Computed values

SrMg₄S₃O₂ in Cm by GGA-PBEsol (remark: doubtful: the cell and its end members may not have kept one structure) => mixing energy relative to SrMg₄S₅ and SrMg₄O₅ in the C2/m structure 115.4 meV per atom